{"compound": "tetragonal Au₅AgZn₄", "space_group": "P4/mmm", "system": "Zn-site Mg (Mg_{Zn}) (8-fold site), 1 out of 16", "method": "vdW-DF2", "density of states within about 0.4 eV of the Fermi level [states/eV per atom]": 0.252}
{"compound": "tetragonal HfZrBi", "space_group": "I4mm", "method": "HSE06", "remark": "doubtful: it includes the strain energy of another functional's geometry", "formation energy [eV per atom]": -0.31}
{"compound": "orthorhombic PtCo₂Rh₃Al₆", "space_group": "Cmmm", "method": "r²SCAN", "magnetic moment [μB per atom]": 0.13}
{"compound": "Y3Fe4Ga4", "space_group": "I-42m", "method": "SCAN+rVV10", "density of states within about 0.4 eV of the Fermi level [states/eV per atom]": 0.715, "spin polarisation near the Fermi level [%]": -8.27, "largest spin moment on one atom [μB]": 2.280}